* N_O in a-InGaZnO4, mean over 4 sites with 3 In + 1 Zn around the replaced O: HSE06 (remark: a learned potential made the glass; not checked against measurements, and a related check on crystals missed; the RPA puts such levels lower in energy) charge-state transition level (+1/-1) under the CBM 1.35 eV